formula & case & method & minimum adsorbate–surface I–Ir distance [Å] \\
\hline
I adatom on Ir(111) precovered with 5.8 I atoms per nm² & 1.03 nm² cell & rev-vdW-DF2 & 2.67 \\